Calculated properties

Within r²SCAN+rVV10, CHF3 adsorbed on Ru(0001)-(2×2)-O with 0.25 ML O in hcp hollows (0.99 intact molecules per nm²) is found to have a shortest bond length between an F atom of the adsorbate and an Ru atom of the surface of 2.50 Å, a largest change in C-F bond length on adsorption of 0.037 Å and a largest change in C-H bond length on adsorption of -0.001 Å.